Computed values

| formula | symmetry | system | functional | remark | result |
|---|---|---|---|---|---|
| Hf2TaS4Se2 | P-1 | Cl substituting for Se, 1 in 8 | r2SCAN | doubtful: it includes the strain energy of another functional's geometry | energy of substitution -0.9 eV |
| ordered Rb<sub>0.5</sub>K<sub>0.5</sub>SbS<sub>2</sub>(100) surface | No. 5 | 15.2 Å film | HISS | - | calculated bandgap energy 2.7 eV |
| Sc3In2AlN6 | P2/m | - | HSE06 | - | calculated largest spacing between adjacent energy levels near the Fermi level 2.136 eV; calculated energy gap between occupied and unoccupied states 2.136 eV |
| Pt<sub>5</sub>Ni<sub>3</sub>Si<sub>4</sub> | No. 121 | - | PET-OMat-S (machine-learned potential) | - | average volume per atom 15 Å3/atom |